First-principles data

crystal; space group; case; theory; remark; result
Dy2O3; Ia-3; C on Dy's site, site 24d at 0.28 0 0.25, in the growth that favours it most; r²SCAN with HSE06 band edges; further charges may be stable; formation energy with Fermi level at valence band top (charge +1) 0.58 eV
P4/mmm MnPt(001) on I4mm Pb2ZrTiO6(110) [perovskite (100)]; -; -; r²SCAN+rVV10 with HSE06 band edges; this method failed a lab check: a barrier's change between two metals on one substrate; "electron barrier -0.05 eV; hole barrier 3.16 eV"
C8H16Au2N8Zn; C2/m; -; r²SCAN+SOC; -; undoped Seebeck coefficient (best conducting, 900 K) 26 μV/K
SrCo2GeN; Cmcm; -; r²SCAN+SOC; -; "magnetic anisotropy constant 0.073 MJ/m³; magnetic anisotropy energy 0.017 meV per magnetic atom"
Zr5HgIn4; P4/mmm; -; r²SCAN; -; "field gradient Vzz (Hg) -30.4 ×10²¹ V/m²; field gradient's asymmetry (Hg) 0.00; quadrupole coupling size (Hg) 284 MHz; highest NQR line (Hg) 142 MHz"
Hf2Mn2Si2C; C2/m; -; r²SCAN+SOC; -; "orbital moments (spins along [1 0 0.28], Hf) -0.007 μB; orbital moments (spins along [1 0 0.28], Mn) 0.042 μB; orbital moments (spins along [0.28 0 1], Hf) 0.000 μB; orbital moments (spins along [0.28 0 1], Mn) 0.024 μB"
Cs6HoS4; P6_3mc; -; r²SCAN+rVV10; 4f levels left out; calculated least direct gap 0.76 eV
Sr3O(CO4); I4/mcm; N-for-O substitution (NO), position 16l, fractional coordinates 0.12, 0.62, 0.33, optimal growth conditions for incorporating the defect; r²SCAN with HSE06 band edges; -; formation energy with Fermi level at valence band top (charge +2) 0.13 eV
CsCeAuS3; P2_1/m; 197Au Mössbauer parameters; r²SCAN+rVV10; -; "quadrupole splitting (Au) -2.95 mm/s; field gradient Vzz (Au) -27.3 ×10²¹ V/m²; field gradient's asymmetry (Au) 0.32"
Ba3BiHf2O9; P-3m1; -; r²SCAN; -; energy of formation -3.0 eV/atom
TiPtCuAu; I-4m2; -; r²SCAN; -; "quadrupole coupling size (Au) 34.2 MHz; highest NQR line (Au) 17.1 MHz"
Fe4Rh3Pt; Pmma; -; r²SCAN; -; "field gradient Vzz (Pt) 2.21 ×10²¹ V/m²; field gradient's asymmetry (Pt) 0.30"
Fe5Ni5Ir2; C2/m; -; r²SCAN+SOC; -; "orbital moments (spins along [0.35 0 1], Ir) 0.063 μB; orbital moments (spins along b, Ir) 0.075 μB"
HfTiO4 (hafnium titanate); I4_1/a; Dy-for-Hf substitution (DyHf), in the growth environment that most promotes this defect; r²SCAN with HSE06 band edges; -; formation energy with Fermi level in mid gap -0.14 eV
Sr2GaSbO6; I4/m; Li on Sr's site; DD-RSH-CAM; -; "transition level above valence band (0/-1) 1.60 eV; transition level below conduction band (0/-1) 3.01 eV"
ScIrO4; P2_1/c; 193Ir Mössbauer parameters; r²SCAN; -; "quadrupole splitting (Ir) -3.02 mm/s; field gradient Vzz (Ir) -17.3 ×10²¹ V/m²; field gradient's asymmetry (Ir) 0.92"
Ag13Au2; P-1; -; r²SCAN; -; "field gradient Vzz (Au) -2.10 ×10²¹ V/m²; field gradient's asymmetry (Au) 0.45; quadrupole coupling size (Au) 27.7 MHz; highest NQR line (Au) 14.3 MHz"
Ge3TeSe2; P3m1; Se antisite on the Ge site (SeGe), Wyckoff site 1b, x = 1/3, y = 2/3, z = 0.32; HSE06; further charges may be stable; "transition level above valence band (0/-2) 0.18 eV; transition level below conduction band (0/-2) 0.51 eV"
Cd2ZnS3; Imm2; -; r²SCAN; -; "rms displacement along one axis at 0 K (Cd) 0.046 Å; rms displacement along one axis at 0 K (Zn) 0.049 Å; rms displacement along one axis at 0 K (S) 0.052 Å"
Mg4Rh7As6; Im-3m; -; r²SCAN; -; lowest plasmon 18.96 eV
Ba2AuIn3Ga4; P-4m2; 197Au Mössbauer parameters; r²SCAN; -; "quadrupole splitting (Au) -0.73 mm/s; field gradient Vzz (Au) -6.85 ×10²¹ V/m²; field gradient's asymmetry (Au) 0.00"
CrNiIr2; Pmmm; 193Ir Mössbauer parameters; r²SCAN; -; "quadrupole splitting (Ir) 1.25 mm/s; field gradient Vzz (Ir) 8.11 ×10²¹ V/m²; field gradient's asymmetry (Ir) 0.01"
Fe2Ni9Pd; P4/mmm; -; r²SCAN+SOC; -; "orbital moments (spins along c, Fe) 0.051 μB; orbital moments (spins along a, Fe) 0.053 μB"
Sb2S3 (antimony sulfide); P2_1/c; p-type carriers; HSE06+SOC; -; highest power factor over relaxation time (600 K) 27 ×10¹⁰ W/(m K² s)